Simulation summary

1. TaNb8, (100) slab, ~10 Å thick: HSE06 work function 3.55 eV